CdZn3Se3Te (P3m1, trigonal), (11-20)-oriented surface, 6.2-Å-thick slab by HISS → conduction band minimum below the vacuum level 3.31 eV